DFT results

With HSE06, we obtain for a Ga vacancy with added H near the interface of Al2O3 on As-terminated In0.5Ga0.5As(001) (5.4 Å into the In0.5Ga0.5As from interface 1, the upper As-terminated (001) face of In0.5Ga0.5As against Al2O3) (remark: one site in one model; shallow levels aren't counted; includes a wider rearrangement of the stack) an equilibrium trap charge state with the Fermi level at E$_{v}$ of In$_{0.5}$Ga$_{0.5}$As of 2 e and a lowest-energy charge state with the Fermi level at the In$_{0.5}$Ga$_{0.5}$As CBM of -2 e.